First-principles data

At the HSE12s level, MgAg₂Cu (Fm3̄m, No. 225) shows a calculated E_gap of 0.00 eV. According to DFT-PBEsol, TiNb₂Mo₅ (I4/mmm, No. 139) has a bulk modulus K of 232 GPa. According to DFT-HSE06, MgSc5Ni6 (Immm) has an E_f of -0.46 eV/atom. According to DFT-HSE06, Zr₂V₃Al (R3̄m, No. 166) has an E_f of -0.10 eV/atom. According to r2SCAN+SOC, ThTlTe₂Br (P2₁/m, No. 11) has a mean atomic volume of 40.2 Å3/atom. At the Stillinger-Weber (force field) level, ordered Hg₀.₂₅Zn₀.₇₅S (Amm2, No. 38) shows a mean atomic volume of 21.2 Å3/atom. According to DFT-r2SCAN, the (010) surface of SrCa2In2Ge (Cmcm) (11.7 Å film) has an average nearest-neighbour interatomic distance of 3.038 Å, a slab thickness between the outermost nuclei of 9.652 Å and a shortest interatomic distance of 2.839 Å. At the r2SCAN+D3(BJ) level, Sb₆S₂Se₂Te₅ (C2/m, No. 12) shows a cell length a of 21.42 Å, a b-axis lattice constant of 4.140 Å, a unit-cell edge length c of 10.49 Å, a volumetric mass density of 5.858 g/cm^3, an average nearest-neighbour interatomic distance of 2.849 Å and a cell angle beta (conventional cell) of 104.2 degrees.